DFT results

compound & space group & case & functional & remark & result \\
\hline
SrCaPd2O6 & Amm2 & -2.4% uniaxial strain along [010] & TASK & - & directionally averaged hole effective mass (harmonic mean) 2.094 m_e \\
C12H16NiO2S8 & P-1 & under 4 GPa pressure & DFT-LDA & - & directionally averaged hole effective mass (harmonic mean) 1.273 m_e \\
Al2CdSiO6 & R3 & - & r²SCAN & doubtful & directionally averaged hole effective mass (harmonic mean) 1.846 m_e \\
kyanite (Al2SiO5) & P-1 & - & r2SCAN+D4 & - & directionally averaged hole effective mass (harmonic mean) 2.407 m_e \\
ilmenite SnCdO3 & R-3 & +2.4% [1-100] uniaxial strain, lateral dimensions fixed & GGA-PBEsol & doubtful & directionally averaged hole effective mass (harmonic mean) 2.838 m_e \\
Zn2BeMgO4 & I-42m & - & GGA-PBEsol & - & directionally averaged hole effective mass (harmonic mean) 0.824 m_e; polycrystalline shear modulus in the Voigt-Reuss-Hill approximation 57.85 GPa; Young's modulus (Voigt–Reuss–Hill average) 154.2 GPa; elastic stiffness coefficient c11 204.1 GPa; elastic stiffness coefficient c12 128.0 GPa \\
Mg4KPAs2 & P4/mmm & under 2 GPa pressure & GGA-PBEsol & - & directionally averaged hole effective mass (harmonic mean) 0.519 m_e \\
IrSc3O6 & R-3 & +1% biaxial strain parallel to (0001), zero out-of-plane strain & r²SCAN & - & directionally averaged hole effective mass (harmonic mean) 2.410 m_e; mean in-plane stress σ∥ (positive = tensile) 4.090 GPa \\
C2H4O2 & Pna21 & - & HSE06+D3(BJ) & doubtful & directionally averaged hole effective mass (harmonic mean) 4.957 m_e \\
Zn6HgCdTe8 & Cm & under uniaxial strain of +3% in the [010] direction & GGA-PBEsol & - & directionally averaged hole effective mass (harmonic mean) 0.186 m_e; energy difference ΔE with respect to the unstrained lattice 4.139 meV/atom; σ (uniaxial, tension positive) 1.527 GPa \\
ScCdSbS & R3m & - & WC & doubtful: the gap is so narrow that the bands may be inverted & directionally averaged hole effective mass (harmonic mean) 1.251 m_e \\
Ga2Al2S5Se & C2 & (001) biaxial strain, ε = +1.5% & GGA-PBEsol & - & directionally averaged hole effective mass (harmonic mean) 0.639 m_e; energy difference ΔE with respect to the unstrained lattice 4.648 meV/atom; mean in-plane stress σ∥ (positive = tensile) 2.804 GPa \\
Cd3BeMg2Te6 & P3m1 & - & TASK & - & directionally averaged hole effective mass (harmonic mean) 0.415 m_e \\
Sc2YAlN4 & Cm & - & GGA-PBEsol & doubtful: the gap is so narrow that the bands may be inverted & directionally averaged hole effective mass (harmonic mean) 0.472 m_e \\
Ag3Na2FrSb2 & R-3m & - & GGA-PBEsol & - & directionally averaged hole effective mass (harmonic mean) 0.154 m_e; polycrystalline shear modulus in the Voigt-Reuss-Hill approximation 9.15 GPa; Young's modulus (Voigt–Reuss–Hill average) 22.63 GPa; elastic stiffness coefficient c11 46.84 GPa; elastic stiffness coefficient c12 19.82 GPa \\
CaHgPH & P63mc & - & WC & - & directionally averaged hole effective mass (harmonic mean) 0.373 m_e \\